First-principles data

K5CuO2S in P4/mmm | r2SCAN+rVV10 | energy of formation -1.23 eV per atom
tetradymite-type Sb2Te2Se in R-3m | r2SCAN+rVV10 | density 6.18 g/cm³ | energy above competing phases -12 meV/atom | cohesive energy 2.86 eV/atom
VS3 in P2_1/m, (10-2) surface | r2SCAN+rVV10 (remark: may be polar) | surface energy 0.42 J/m²
Tb3B2N4 in Immm | DFT (r2SCAN) | density 8.49 g/cm³ | energy above competing phases 13 meV/atom | states at Fermi level 0.09 per eV per atom
Zr3GaN in Cmcm, (001) surface | RPA, on RPBE's structures | adsorption energy of CO in the RPA -2.54 eV
Rh5In7 in I4mm | DFT (r2SCAN) | density 9.27 g/cm³ | energy above competing phases 105 meV/atom | cohesive energy 4.05 eV/atom | states at Fermi level 0.61 per eV per atom
Sc8Ni2Ru in C2/m | DFT (r2SCAN) | energy of the cheapest swap of two unlike atoms 0.44 eV
Ti6Co7Ga16 in I4/mmm | DFT (r2SCAN) | largest atomic moment 0.64 μB | magnetisation 0.07 T | size of the spin polarisation at Fermi level 60 %
NaCaSiO3(OH) in P21 | DFT (r2SCAN) | net moment 0.00 μB per atom
Zr7Pt10 in Cmce, (310) surface | DFT (r2SCAN) | work function 3.98 eV
SrSeO4 in P21/c | DFT (r2SCAN) | density 4.38 g/cm³ | energy above competing phases -141 meV/atom | cohesive energy 4.47 eV/atom [expt.: density = 4.23 g/cm³ (monoclinic)]
ordered Hf0.5Zr2.5C2 in C2/m, (11-2) surface | DFT (r2SCAN) | surface energy 1.73 J/m²